r2SCAN predicts that ZnHfN2 (space group #156) (species: N2) has a N2 release energy of 0.98 eV per molecule and a mass loss as N2 in the first decomposition step of 3.4 %.

r2SCAN gives RhAcN (space group #123) (species: N2) a N2 release energy of 2.20 eV per molecule and a mass loss as N2 in the first decomposition step of 2.0 %.